r2SCAN gives La2CuAu3 (Fmmm) a states at the Fermi level per eV per atom of its element (La 5d) of 1.07, a states at the Fermi level per eV per atom of its element (La 4f) of 0.14, a states at the Fermi level per eV per atom of its element (Cu 3d) of 0.071 and a states at the Fermi level per eV per atom of its element (Au 5d) of 0.058.

r2SCAN gives ScZrAu6 (Pmm2) a states at the Fermi level per eV per atom of its element (Sc 3d) of 0.56, a states at the Fermi level per eV per atom of its element (Zr 4d) of 0.97 and a states at the Fermi level per eV per atom of its element (Au 5d) of 0.066.

r2SCAN predicts that Sc2IrIn (P4/mmm) has a states at the Fermi level per eV per atom of its element (Sc 3d) of 0.65, a states at the Fermi level per eV per atom of its element (Ir 5d) of 0.21, a states at the Fermi level per eV per atom of its element (In 5s) of 0.039 and a states at the Fermi level per eV per atom of its element (In 5p) of 0.28.

r2SCAN predicts that Ca2Sc2Sn2O (I4/mmm) has a states at the Fermi level per eV per atom of its element (Ca 3d) of 0.023, a states at the Fermi level per eV per atom of its element (Sc 3d) of 0.18, a states at the Fermi level per eV per atom of its element (Sn 5s) of 0.005, a states at the Fermi level per eV per atom of its element (Sn 5p) of 0.11 and a states at the Fermi level per eV per atom of its element (O 2p) of 0.016.

r2SCAN predicts that NiRh2Zn (P4/mmm) has a states at the Fermi level per eV per atom of its element (Ni 3d) of 0.71, a states at the Fermi level per eV per atom of its element (Rh 4d) of 0.74 and a states at the Fermi level per eV per atom of its element (Zn 3d) of 0.018.

r2SCAN gives La2MnRh3Sb4 (P-4m2) a states at the Fermi level per eV per atom of its element (La 5d) of 0.43, a states at the Fermi level per eV per atom of its element (La 4f) of 0.095, a states at the Fermi level per eV per atom of its element (Mn 3d) of 0.51, a states at the Fermi level per eV per atom of its element (Rh 4d) of 0.45, a states at the Fermi level per eV per atom of its element (Sb 5s) of 0.036 and a states at the Fermi level per eV per atom of its element (Sb 5p) of 0.25.

r2SCAN gives U3Ni4Si4 (Immm) a states at the Fermi level per eV per atom of its element (U 6d) of 0.47, a states at the Fermi level per eV per atom of its element (U 5f) of 2.06, a states at the Fermi level per eV per atom of its element (Ni 3d) of 0.45 and a states at the Fermi level per eV per atom of its element (Si 3p) of 0.26.

r2SCAN predicts that Y4RhAl12 (Im-3m) has a states at the Fermi level per eV per atom of its element (Y 4d) of 0.39, a states at the Fermi level per eV per atom of its element (Rh 4d) of 0.17 and a states at the Fermi level per eV per atom of its element (Al 3p) of 0.17.

r2SCAN gives CaPt3Ga6 (P21/m) a states at the Fermi level per eV per atom of its element (Ca 3d) of 0.41, a states at the Fermi level per eV per atom of its element (Pt 5d) of 0.25, a states at the Fermi level per eV per atom of its element (Ga 4s) of 0.049 and a states at the Fermi level per eV per atom of its element (Ga 4p) of 0.37.

r2SCAN gives Mg3NbPd4 (P4/mmm) a states at the Fermi level per eV per atom of its element (Nb 4d) of 1.31 and a states at the Fermi level per eV per atom of its element (Pd 4d) of 0.15.

r²SCAN+rVV10 gives AgCuHgSnSe4 (I-4) a states at the Fermi level per eV per atom of its element (Ag 4d) of 0.004, a states at the Fermi level per eV per atom of its element (Cu 3d) of 0.012, a states at the Fermi level per eV per atom of its element (Hg 5d) of 0.001, a states at the Fermi level per eV per atom of its element (Sn 5s) of 0.00, a states at the Fermi level per eV per atom of its element (Sn 5p) of 0.00 and a states at the Fermi level per eV per atom of its element (Se 4p) of 0.008.

r2SCAN gives Hf2ZrNi3PdAs4 (Pm) a states at the Fermi level per eV per atom of its element (Hf 5d) of 0.16, a states at the Fermi level per eV per atom of its element (Zr 4d) of 0.20, a states at the Fermi level per eV per atom of its element (Ni 3d) of 0.14, a states at the Fermi level per eV per atom of its element (Pd 4d) of 0.057, a states at the Fermi level per eV per atom of its element (As 4s) of 0.004 and a states at the Fermi level per eV per atom of its element (As 4p) of 0.059.

r2SCAN gives Ba6Pd2PtAu (R3) a states at the Fermi level per eV per atom of its element (Ba 5d) of 0.68, a states at the Fermi level per eV per atom of its element (Pd 4d) of 0.063, a states at the Fermi level per eV per atom of its element (Pt 5d) of 0.061 and a states at the Fermi level per eV per atom of its element (Au 5d) of 0.022.

r2SCAN predicts that hexagonal MnPtGa (P63/mmc) has a states at the Fermi level per eV per atom of its element (Mn 3d) of 0.24, a states at the Fermi level per eV per atom of its element (Pt 5d) of 0.19, a states at the Fermi level per eV per atom of its element (Ga 4s) of 0.046 and a states at the Fermi level per eV per atom of its element (Ga 4p) of 0.29.

r2SCAN predicts that LuNiOsSi2 (I-4m2) has a states at the Fermi level per eV per atom of its element (Lu 5d) of 0.51, a states at the Fermi level per eV per atom of its element (Lu 4f) of 0.003, a states at the Fermi level per eV per atom of its element (Ni 3d) of 0.28, a states at the Fermi level per eV per atom of its element (Os 5d) of 0.47 and a states at the Fermi level per eV per atom of its element (Si 3p) of 0.17.

r2SCAN predicts that Y3Co2Ge4 (C2/m) has a states at the Fermi level per eV per atom of its element (Y 4d) of 0.54, a states at the Fermi level per eV per atom of its element (Co 3d) of 0.74, a states at the Fermi level per eV per atom of its element (Ge 4s) of 0.020 and a states at the Fermi level per eV per atom of its element (Ge 4p) of 0.19.

r2SCAN gives Pt5AgAs (P4/mmm) a states at the Fermi level per eV per atom of its element (Pt 5d) of 0.65, a states at the Fermi level per eV per atom of its element (Ag 4d) of 0.21, a states at the Fermi level per eV per atom of its element (As 4s) of 0.074 and a states at the Fermi level per eV per atom of its element (As 4p) of 0.33.

r2SCAN predicts that Cu6FeTiSe8 (P-42m) has a states at the Fermi level per eV per atom of its element (Cu 3d) of 0.37, a states at the Fermi level per eV per atom of its element (Fe 3d) of 0.26, a states at the Fermi level per eV per atom of its element (Ti 3d) of 0.24 and a states at the Fermi level per eV per atom of its element (Se 4p) of 0.50.

r2SCAN gives Y3RhO (Cmcm) a states at the Fermi level per eV per atom of its element (Y 4d) of 0.79, a states at the Fermi level per eV per atom of its element (Rh 4d) of 0.32 and a states at the Fermi level per eV per atom of its element (O 2p) of 0.038.

r2SCAN predicts that Am2Ta2O7 (Fd-3m) has a states at the Fermi level per eV per atom of its element (Am 6d) of 0.10, a states at the Fermi level per eV per atom of its element (Am 5f) of 1.17, a states at the Fermi level per eV per atom of its element (Ta 5d) of 1.42 and a states at the Fermi level per eV per atom of its element (O 2p) of 0.095.

r²SCAN+U gives MgNiAu2O6 (C2/c) a states at the Fermi level per eV per atom of its element (Ni 3d) of 0.21, a states at the Fermi level per eV per atom of its element (Au 5d) of 0.30 and a states at the Fermi level per eV per atom of its element (O 2p) of 0.40.

r2SCAN gives Ti2GaC (R-3m) a states at the Fermi level per eV per atom of its element (Ti 3d) of 0.48, a states at the Fermi level per eV per atom of its element (Ga 4s) of 0.020, a states at the Fermi level per eV per atom of its element (Ga 4p) of 0.18 and a states at the Fermi level per eV per atom of its element (C 2p) of 0.038.

r2SCAN predicts that La2ScRh4Sn3 (P-4m2) has a states at the Fermi level per eV per atom of its element (La 5d) of 0.89, a states at the Fermi level per eV per atom of its element (La 4f) of 0.093, a states at the Fermi level per eV per atom of its element (Sc 3d) of 0.75, a states at the Fermi level per eV per atom of its element (Rh 4d) of 0.47, a states at the Fermi level per eV per atom of its element (Sn 5s) of 0.039 and a states at the Fermi level per eV per atom of its element (Sn 5p) of 0.49.

r2SCAN gives Ag6TiF12 (R-3) a states at the Fermi level per eV per atom of its element (Ag 4d) of 0.94, a states at the Fermi level per eV per atom of its element (Ti 3d) of 0.063 and a states at the Fermi level per eV per atom of its element (F 2p) of 0.19.

r2SCAN gives Mg3IrIn (P21/m) a states at the Fermi level per eV per atom of its element (Ir 5d) of 0.42, a states at the Fermi level per eV per atom of its element (In 5s) of 0.081 and a states at the Fermi level per eV per atom of its element (In 5p) of 0.45.

r2SCAN predicts that Hf3Co5B2 (P4/mbm) has a states at the Fermi level per eV per atom of its element (Hf 5d) of 0.24, a states at the Fermi level per eV per atom of its element (Co 3d) of 0.29 and a states at the Fermi level per eV per atom of its element (B 2p) of 0.13.

r2SCAN gives Hf2Mn3Si (C2/m) a states at the Fermi level per eV per atom of its element (Hf 5d) of 0.66, a states at the Fermi level per eV per atom of its element (Mn 3d) of 0.66 and a states at the Fermi level per eV per atom of its element (Si 3p) of 0.15.

r2SCAN predicts that Ni3Au2Sn2 (R-3m) has a states at the Fermi level per eV per atom of its element (Ni 3d) of 0.56, a states at the Fermi level per eV per atom of its element (Au 5d) of 0.11, a states at the Fermi level per eV per atom of its element (Sn 5s) of 0.069 and a states at the Fermi level per eV per atom of its element (Sn 5p) of 0.35.

r2SCAN gives La2Mg12In7 (P-3) a states at the Fermi level per eV per atom of its element (La 5d) of 0.67, a states at the Fermi level per eV per atom of its element (La 4f) of 0.13, a states at the Fermi level per eV per atom of its element (In 5s) of 0.036 and a states at the Fermi level per eV per atom of its element (In 5p) of 0.72.

r2SCAN predicts that VRhPt6 (P4/mmm) has a states at the Fermi level per eV per atom of its element (V 3d) of 1.68, a states at the Fermi level per eV per atom of its element (Rh 4d) of 1.87 and a states at the Fermi level per eV per atom of its element (Pt 5d) of 1.07.

r2SCAN gives CuAu8In2 (Immm) a states at the Fermi level per eV per atom of its element (Cu 3d) of 0.10, a states at the Fermi level per eV per atom of its element (Au 5d) of 0.099, a states at the Fermi level per eV per atom of its element (In 5s) of 0.14 and a states at the Fermi level per eV per atom of its element (In 5p) of 0.40.

r2SCAN gives Ca3La2Ru2 (C2/m) a states at the Fermi level per eV per atom of its element (Ca 3d) of 0.40, a states at the Fermi level per eV per atom of its element (La 5d) of 0.53, a states at the Fermi level per eV per atom of its element (La 4f) of 0.041 and a states at the Fermi level per eV per atom of its element (Ru 4d) of 0.43.